Within r²SCAN + a Boltzmann size-effect model, InPd₂ (Pnma) ((100) top surface, current in that plane and perpendicular to [010], single crystal with fully diffuse surfaces) (remark: not checked against measurements; its bulk resistivity comes from a calculation that missed its lab check) is found to have a thin-film resistivity at 295 K (5 nm thick) of 15.5 μΩ cm, a thin-film resistivity at 295 K (10 nm thick) of 11.3 μΩ cm and a thin-film resistivity at 295 K (20 nm thick) of 9.12 μΩ cm. Within r²SCAN + a Boltzmann size-effect model, LuAlSi (Cmcm) ((001) top surface, current in that plane and perpendicular to [100], single crystal with fully diffuse surfaces) (remark: not checked against measurements; its bulk resistivity comes from a calculation that missed its lab check) is found to have a thin-film resistivity at 295 K (5 nm thick) of 49.1 μΩ cm, a thin-film resistivity at 295 K (10 nm thick) of 37.9 μΩ cm and a thin-film resistivity at 295 K (20 nm thick) of 31.9 μΩ cm. Au₃Hf (Pmmn) ((011) top surface, current in that plane and perpendicular to [100], single crystal with fully diffuse surfaces, with the a axis shorter than b) was studied in r²SCAN + a Boltzmann size-effect model (remark: not checked against measurements; its bulk resistivity comes from a calculation that missed its lab check), where its thin-film resistivity at 295 K (5 nm thick) equals 40.2 μΩ cm, its thin-film resistivity at 295 K (10 nm thick) equals 31.0 μΩ cm and its thin-film resistivity at 295 K (20 nm thick) equals 26.4 μΩ cm. Ca2Pt2Cd (Immm) ((100) top surface, current in that plane and perpendicular to [010], single crystal with fully diffuse surfaces) was studied in r²SCAN + a Boltzmann size-effect model (remark: not checked against measurements; its bulk resistivity comes from a calculation that missed its lab check), where its thin-film resistivity at 295 K (5 nm thick) equals 24.0 μΩ cm, its thin-film resistivity at 295 K (10 nm thick) equals 19.4 μΩ cm and its thin-film resistivity at 295 K (20 nm thick) equals 16.7 μΩ cm. Within r²SCAN + a Boltzmann size-effect model, Nb₅B₆ (Cmmm) ((101) top surface, current in that plane and perpendicular to [10-1], single crystal with fully diffuse surfaces, with the a axis shorter than b) (remark: not checked against measurements; its bulk resistivity comes from a calculation that missed its lab check) is found to have a thin-film resistivity at 295 K (5 nm thick) of 22.3 μΩ cm, a thin-film resistivity at 295 K (10 nm thick) of 17.3 μΩ cm and a thin-film resistivity at 295 K (20 nm thick) of 14.7 μΩ cm. Within r²SCAN + a Boltzmann size-effect model, AlNi₂Lu₂ (Immm) ((100) top surface, current in that plane and perpendicular to [010], single crystal with fully diffuse surfaces) (remark: not checked against measurements; its bulk resistivity comes from a calculation that missed its lab check) is found to have a thin-film resistivity at 295 K (5 nm thick) of 33.0 μΩ cm, a thin-film resistivity at 295 K (10 nm thick) of 27.9 μΩ cm and a thin-film resistivity at 295 K (20 nm thick) of 25.0 μΩ cm.